Computed values

## Mg₂NiAg in No. 225
DFT-LDA results
K0: 94 GPa

## MgHg3S2Te2 in R3m, +1% biaxial strain in the (0001) plane
MACE-MPA-0 (machine-learned potential) results
volume per atom: 32 Å³/atom

## Ag₃SbO₄ in No. 218
GGA-PBEsol results
volume per atom: 15 Å³/atom

## LaCu₄In₂ in No. 139
GGA-PBEsol results
remark: doubtful: two programs disagree under PBEsol
lowest Γ-point phonon frequency excluding acoustic modes (imaginary reported as negative): 12.47 cm-1